Simulation summary

crystal & method & remark & W$_{sep}$ [J/m^2] \\
\hline
Σ13 (111) twist grain boundary in fcc Cu & DFT-PBEsol & not checked against measurements & 2.87 \\
(11$\bar{2}$1) twin boundary of MoP in its WC-type structure & RPBE & not checked against measurements & 3.32 \\